Computed values

Calculations on Pd_3 cluster on the clean RuO<sub>2</sub>(110) surface (lowest-energy structure found, unreacted with the surface) with r2SCAN+rVV10 (remark: this method missed its lab check; the slab's magnetism may be an artefact; this method wrongly makes the bulk metal magnetic; a cluster changed between flat and heaped in this method) yield a ΔE per atom relative to bulk metal of 1.28 eV.
With r2SCAN+rVV10, we obtain for Co_2/h-La<sub>2</sub>O<sub>3</sub>(0001) (bare) (lowest-energy structure found, unreacted with the surface) (remark: this method missed its lab check; the reference is hcp Co, though this method puts fcc lower) a ΔE per atom relative to bulk metal of 2.45 eV.
Calculations on 3-atom Pd cluster on α-SiO<sub>2</sub>(101) (cristobalite) with a surface F density of 4.9 nm⁻² (lowest-energy structure found, unreacted with the surface) with r2SCAN+rVV10 (remark: this method missed its lab check; this method wrongly makes the bulk metal magnetic) yield a ΔE per atom relative to bulk metal of 2.73 eV.
Calculations on Mg_2 cluster on the clean GaN(10-10) surface (lowest-energy structure found, unreacted with the surface) with r2SCAN+rVV10 (remark: this method missed its lab check) yield a ΔE per atom relative to bulk metal of -0.04 eV and an average binding energy per atom of the supported cluster, free-atom reference (positive = bound) of 1.86 eV.
With RPBE, we obtain for Pd_4 cluster on the clean NiAl(110) surface (lowest-energy structure found, unreacted with the surface) (remark: the same calculation in r2SCAN+rVV10 missed its lab check; a larger cell may hold a lower, longer shape; this method wrongly makes the bulk metal magnetic) a ΔE per atom relative to bulk metal of -0.18 eV.
Calculations on a 3-atom Zn cluster on bare InP(110) (lowest form found, unreacted with the surface) with rev-vdW-DF2 (remark: the same calculation in r2SCAN+rVV10 missed its lab check; may include a change of the surface itself) yield a ΔE per atom relative to bulk metal of 0.32 eV and an average binding energy per atom of the supported cluster, free-atom reference (positive = bound) of 0.79 eV.
With rev-vdW-DF2, we obtain for a supported Ni_5 cluster on NH<sub>2</sub>- and NH-covered β-Si<sub>3</sub>N<sub>4</sub>(10-10) (4.5 and 4.5 per nm², respectively) (lowest-energy structure found, unreacted with the surface) (remark: the same calculation in r2SCAN+rVV10 missed its lab check; an atom lies within the surface; rests on an intact structure that is metastable against reacting with the surface) a ΔE per atom relative to bulk metal of 1.72 eV and an energy cost of dividing into two surface-bound clusters with 3 and 2 atoms of 2.46 eV.
Calculations on a supported Zn_4 cluster on 1L SnS<sub>2</sub> (1T polytype) (lowest-energy structure found, unreacted with the surface) with rev-vdW-DF2 (remark: the same calculation in r2SCAN+rVV10 missed its lab check; the flat form isn't level) yield a ΔE per atom relative to bulk metal of 0.45 eV, an average binding energy per atom of the supported cluster, free-atom reference (positive = bound) of 0.65 eV and an energy cost of dividing into two surface-bound clusters with 2 and 2 atoms of 0.13 eV.
With r2SCAN+rVV10, we obtain for Ru_3 on fully CH<sub>3</sub>-terminated Si(111) (one CH<sub>3</sub> on each top Si atom) (lowest-energy structure found, unreacted with the surface) (remark: this method missed its lab check; may include a change of the surface itself; an atom lies within the surface; the lowest form lies wholly beneath the top layer; the flat form isn't level) a ΔE per atom relative to bulk metal of 1.14 eV and an average binding energy per atom of the supported cluster, free-atom reference (positive = bound) of 5.53 eV.
With DFT-PBEsol, we obtain for a 5-atom Ta cluster on monolayer MoTe2 (lowest form found, unreacted with the surface) (remark: the same calculation in r2SCAN+rVV10 missed its lab check) a ΔE per atom relative to bulk metal of 2.96 eV and an average binding energy per atom of the supported cluster, free-atom reference (positive = bound) of 5.97 eV.
With RPBE, we obtain for Zn_3 cluster on the clean TiN(100) surface (lowest-energy structure found, unreacted with the surface) (remark: the same calculation in r2SCAN+rVV10 missed its lab check) a ΔE per atom relative to bulk metal of 0.62 eV and an average binding energy per atom of the supported cluster, free-atom reference (positive = bound) of 0.12 eV.